Computed values

PBEsol gives Ni replacing Co in intermetallic Mn2CoAl [P4mm] (1 in 8) (remark: doubtful) a ΔE_sub of 0.04 eV.
MACE-MPA-0 (machine-learned potential) predicts that Al replacing Si in Cs2SiH6 [Fm-3m] (1 in 8) has a ΔE_sub of 0.54 eV.
PBEsol predicts that La replacing Eu in EuIrAl4Si2 (europium iridium aluminum silicide) [P4/mmm] (1 in 4) has a ΔE_sub of -0.33 eV.
r2SCAN gives Se substituting for P in Mg2Si2PAs3 [C2] (1 in 4) a ΔE_sub of 0.68 eV.
r²SCAN+rVV10 gives Cu replacing Ir (site 1 of 3) in La2ScIr4Sb3 (lanthanum scandium iridium antimonide) [C222] (1 in 12) (remark: doubtful: it includes the strain energy of another functional's geometry) a ΔE_sub of 0.31 eV.
r²SCAN+SOC gives Pb substituting for Sn in Y6NiSn2 [P-62m] (1 in 6) a ΔE_sub of 0.25 eV.
PET-OMat-S+D3(BJ) (machine-learned potential) predicts that S replacing Se (site 1 of 3) in Hg4Zn2Se3Te3 [Pm] (1 in 6) has a ΔE_sub of -0.13 eV.
HSE06 predicts that Sn substituting for Sc in ScAlO3 perovskite [Pnma] (1 in 8) (remark: doubtful: it includes the strain energy of another functional's geometry) has a ΔE_sub of 7.60 eV.